Simulation summary

a parallel bilayer of SnSe2 on HfSe2 midway between AbC AbC and AbC BcA stacking (bottom-up stacking notation, uppercase anions, strained into a commensurate 1×1 cell) was studied in optB86b-vdW (remark: not checked against measurements), where its potential step (top vacuum minus bottom vacuum) equals -44.5 mV. one I atom filling a single Si vacancy 1.9 Å beneath the Co/Si-terminated (110) facet of CoSi₂ was studied in rev-vdW-DF2, where its vertical offset of I above the highest atoms of the clean substrate equals -1.58 Å, its shift of I from its lattice site equals 0.31 Å, its shortest I–Co distance equals 2.38 Å, its shortest I–Si distance equals 2.80 Å, its Bader net atomic charge Q(I) equals -0.01 e and its largest shift in a host atom's position equals 0.58 Å. one Y atom on free-standing monolayer 1H-MoS2 with two S vacancies, one in each face and as close as they can be (at the transition state for passing through) was studied in r2SCAN+rVV10, where its vertical distance from the sheet midplane equals 0.51 Å, its QTAIM charge of Y equals 1.41 e, its Hirshfeld spin population of Y, N↑ − N↓ equals 0.12 Bohr magnetons, its total spin moment M_tot equals 1 Bohr magnetons, its shortest Y–Mo interatomic distance equals 2.55 Å and its shortest Y–S interatomic distance equals 2.75 Å. Within rev-vdW-DF2, AlF3 adsorbed on Al/Co-terminated CoAl(110) (remark: this method missed its lab check on binding energies) is found to have a harmonic ΔG_ads at 200 °C, 10 Pa of -0.59 eV, a harmonic ΔG_ads at 300 °C, 10 Pa of -0.33 eV and a harmonic ΔG_ads at 400 °C, 10 Pa of -0.08 eV. Within PBE0-D3(BJ), the gas-phase reaction BH2(OEt) → BH3 + MeCHO (remark: not checked against measurements) is found to have a ΔH_rxn at 298 K of 225.6 kJ mol⁻¹ and a ΔS of reaction at T = 298 K and p = 1 bar of 147 J/(mol K). Within ωB97M-V//ωB97X-D3(BJ), the gas-phase dissociative ionization e⁻ + C2F3 → CF2C + F⁺ + 2 e⁻ (parent molecule: trifluorovinyl radical) (remark: not checked against measurements) is found to have a thermochemical threshold Eth(0 K) of 21.85 eV. A lanthanum substitutional on silicon in beta-Si₃N₄ (La shifted off its lattice site (interstitial-like, adjacent vacancy), net defect charge -1, no phonon scattering by carriers, direction-averaged) was studied in HSE06 (partly with r2SCAN force constants) + T-matrix and Boltzmann transport (remark: the same calculation in r2SCAN missed its lab check on dopants that give free carriers; the defect's scattering is probably a little low; this method makes the pure crystal's conductivity far too high), where its lattice thermal conductivity at 300 K for a defect concentration of 1 × 10¹⁷ cm⁻³ equals 203 W/mK, its 300 K lattice thermal conductivity at a defect density of 1E18 cm-3 equals 193 W/mK, its 300 K lattice thermal conductivity at a defect density of 1E19 cm-3 equals 142 W/mK and its lattice heat conductivity for 1 × 10²⁰ defects per cubic centimetre at 300 K equals 54.9 W/mK. Within RPBE on r2SCAN geometries, palladium diffusion by exchange with a vacancy in cubic Al₃Sc in Pm-3m (occupying the Al lattice site, associated with a missing Al atom) (remark: not checked against measurements) is found to have a solute–vacancy binding enthalpy at 0 K (positive when the pair is bound) of -0.09 eV. a parallel bilayer of WS2 sliding from AbA BcB to AbA CaC stacking (under a vertical pressure of 2 GPa, sites lettered from the bottom, anions in capitals) was studied in HSE06-D3(BJ) on r2SCAN+rVV10 geometries (remark: not checked against measurements), where its change in the electrostatic potential discontinuity, top-side minus bottom-side vacuum equals 150.9 mV and its magnitude of ΔP_2D/2 on switching (out-of-plane dipole per unit area) equals 0.668 pC/m. A Cl atom (bonded to 3 Ru of the surface) of reacted Si(nPr)Cl3 (split into C3H7Cl2Si (on Ru) and Cl (on Ru)) on bare Ru(0001) (coverage 0.99 per nm²) was studied in r2SCAN ΔSCF on r2SCAN+rVV10 geometries (remark: not checked against measurements; other products may be lower), where its core-level Cl 2p3/2 binding-energy shift (relative to Cl bonded to Si in gaseous Si(nPr)Cl3, after adding the adsorbate-free surface's work function) equals -2.21 eV, its initial-state part of the Cl 2p3/2 shift (relative to Cl bonded to Si in gaseous Si(nPr)Cl3, after adding the adsorbate-free surface's work function) equals 1.10 eV and its final-state (screening) part of the Cl 2p3/2 shift (relative to Cl bonded to Si in gaseous Si(nPr)Cl3, after adding the adsorbate-free surface's work function) equals -3.31 eV. Within r2SCAN+rVV10//rev-vdW-DF2, the reaction N2* → 2 N* on Sc/Si-terminated ScSi(010) (axes c < a < b) (remark: not checked against measurements) is found to have a ΔE_rxn (species adsorbed separately) of -1.02 eV. The reaction Ru(chd)(CO)3 → C9H7O3Ru* + H* (by C-H scission, with the H going to the surface's N; Ru(chd)(CO)3 = tricarbonyl(1,3-cyclohexadiene)ruthenium) on TiN (100), bare (cell footprint 1.16 nm²) was studied in r2SCAN+rVV10, where its dTS(H–N) of the bond formed in the reaction equals 1.27 Å, its C–H separation at the saddle point for the bond that breaks equals 1.45 Å and its lower limit on the imaginary-mode wavenumber at the TS equals 1259 cm⁻¹.